Computed values

- Si2N2O on a Si(001) substrate, Si dangling bond (backed by three Si, a centre of the Pb family) near the interface, 0.8 Å into the Si from interface 1, total charge 0, reaction: Si• + H2 → Si-H + H: r2SCAN meta-GGA (remark: one path at one site in one model; the released atom ends up bonded, not free; an end point may not be fully relaxed; more than one step, with one saddle converged; the path dips below its start; the products have a lower arrangement; only H's modes are counted; the same calculation in HSE06 missed its lab check) ΔZPE of the forward barrier for H -0.142 eV, ZPE correction to Ea,fwd with D in place of H -0.100 eV, zero-point vibrational energy correction to the reverse activation barrier, ordinary hydrogen (¹H) -0.154 eV, ZPE correction to the reverse activation energy (D) -0.109 eV, zero-point energy of the products minus that of the reactants, with hydrogen 0.012 eV, ΔZPE of reaction for D 0.008 eV
- regular Ga-O bond near the a-HfO2/a-InGa3Zn2O8 interface, 1.6 Å into the amorphous InGa3Zn2O8 from interface 2, total charge 0, reaction: among the atoms of Ga-O + H2, a step that breaks Ga-O, In-O, In-O, Hf-O, Hf-H and H-H and forms In-H, O-Hf and O-H: r2SCAN meta-GGA (remark: one path at one site in one model; a more direct path may be much lower; the reactants have a lower arrangement; the products have a lower arrangement; only H's modes are counted; not checked against measurements) ΔZPE of the forward barrier for H -0.057 eV, ZPE correction to Ea,fwd with D in place of H -0.040 eV, zero-point vibrational energy correction to the reverse activation barrier, ordinary hydrogen (¹H) -0.078 eV, ZPE correction to the reverse activation energy (D) -0.055 eV, zero-point energy of the products minus that of the reactants, with hydrogen 0.021 eV, ΔZPE of reaction for D 0.015 eV
- missing O atom near the interface of amorphous SiO2 with amorphous InGaZnO4, 2.2 Å into the amorphous InGaZnO4 from interface 2, total charge +2, reaction: H in the O vacancy + H on a nearby anion → the vacancy + H2: r2SCAN meta-GGA (remark: one path at one site in one model; the reactants have a lower arrangement; only H's modes are counted; not checked against measurements) ΔZPE of the forward barrier for H -0.100 eV, ZPE correction to Ea,fwd with D in place of H -0.071 eV, zero-point vibrational energy correction to the reverse activation barrier, ordinary hydrogen (¹H) -0.018 eV, ZPE correction to the reverse activation energy (D) -0.013 eV, zero-point energy of the products minus that of the reactants, with hydrogen -0.082 eV, ΔZPE of reaction for D -0.058 eV
- SiO2 on Si(001), Si dangling bond (backed by three Si, a centre of the Pb family) near the interface, 0.9 Å into the Si from interface 1, total charge +1, reaction: Si-H + H in a bond of the channel → bare Si + H2: r2SCAN meta-GGA (remark: one path at one site in one model; the H2 is bound to the site; may include a change elsewhere in the stack; only H's modes are counted; the same calculation in HSE06 missed its lab check) ΔZPE of the forward barrier for H -0.135 eV, ZPE correction to Ea,fwd with D in place of H -0.095 eV, zero-point vibrational energy correction to the reverse activation barrier, ordinary hydrogen (¹H) -0.114 eV, ZPE correction to the reverse activation energy (D) -0.081 eV, zero-point energy of the products minus that of the reactants, with hydrogen -0.021 eV, ΔZPE of reaction for D -0.015 eV